Calculated properties

Compound	Symmetry	Method	Magnon speed by linear response [km/s]
MgNi4O5	R-3m, rhombohedral	r²SCAN linear response	38.8
SnRe2O6	C2/m	r²SCAN linear response	187.4